Simulation summary

* Mo4Cr (I4/m), (110) surface, 4.9 Å film: DFT-PBEsol work function 4.32 eV
* ZrRh8Sb2(001) surface (Immm), 18.2 Å thick film: r2SCAN+SOC work function 4.79 eV
* TiMoAl2(010) surface (Imm2), 8.4 Å thick film: DFT-HSE06 work function 4.27 eV
* MgIrAgIn(110) surface (F-43m), 6.8 Å thick film: v2-sregTM work function 4.40 eV
* Sr2P(11-20) surface (R-3m), 11.1 Å thick film: HISS work function 2.54 eV
* Mg2Si(100) surface (P4/nmm), 8.3 Å thick film: DFT-HSE06 work function 3.64 eV
* HfPd4Zn5(110) surface (P4/mmm), 8.7 Å thick film: DFT-PBEsol work function 4.62 eV
* CaAuZn2(010) surface (Cmcm), 9.9 Å thick film: DFT-r2SCAN work function 2.81 eV
* Mg3YZn3(0001) surface (P63/m), 11.4 Å thick film: DFT-r2SCAN work function 3.80 eV
* MgTiZn2(110) surface (Fm-3m), 4.5 Å thick film: DFT-PBEsol work function 3.84 eV
* IrRhGe4 (I41/amd), (110) surface, 6.2 Å film: DFT-r2SCAN work function 4.63 eV
* Co2Pt (I4/mmm), (110) surface, 5.6 Å film: BEEF-vdW work function 5.22 eV